SevenNet-0 (machine-learned potential) run on Al3In2N8Y3 [#8] finished: enthalpy of formation = -0.94 eV atom⁻¹
DFT-PBEsol run on HgPbO3 [Cmcm] finished: enthalpy of formation = -0.64 eV atom⁻¹
PBE+U run on CoLa4O8Tl [#65] finished: enthalpy of formation = -2.75 eV atom⁻¹
MACE-MPA-0 (machine-learned potential) run on Ag4Ni3 [#139] finished: enthalpy of formation = 0.18 eV atom⁻¹
DFT-r2SCAN run on SbTaBr8 [P2/m] (remark: doubtful: it includes the strain energy of another functional's geometry) finished: enthalpy of formation = -0.94 eV atom⁻¹
DFT-PBEsol run on TaCrN2 [Pmm2] finished: enthalpy of formation = -0.96 eV atom⁻¹
DFT-PBEsol run on AlGaS3 [#148] finished: enthalpy of formation = -0.83 eV atom⁻¹
DFT-PBE run on Mo3O [#163] (remark: doubtful: it includes the strain energy of another functional's geometry) finished: enthalpy of formation = -0.26 eV atom⁻¹
DFT-r2SCAN run on C2SiTa [#156] finished: enthalpy of formation = 0.34 eV atom⁻¹
DFT-PBE run on As5Ga4In4P3 [#156] finished: enthalpy of formation = -0.26 eV atom⁻¹
DFT (LDA) run on BaPbAsI [Pmm2] (remark: doubtful: it includes the strain energy of another functional's geometry) finished: enthalpy of formation = -0.67 eV atom⁻¹
PET-OMat-S (machine-learned potential) run on Al3CoIrNi [#156] finished: enthalpy of formation = -0.71 eV atom⁻¹